Simulation summary

crystal	symmetry	theory	Poisson's ratio (Hill)
Sr3Pt4Zn4	I-43m, #217	HSE06 hybrid DFT	0.365